DFT results

β-Si3N4(0001) (clean surface), etch step *NH + HF(g) → F (on 1 Si) + *NH-H (HF splitting its H-F bond; once the site has reacted with 1 HF), 1.50 nm² supercell by r²SCAN+rVV10 (remark: not checked against measurements; no saddle was found; the barrier from the intact adsorbed state is unknown; the surface is metastable, as it has a lower form) => forward barrier from the starting geometry of the path 0.00 eV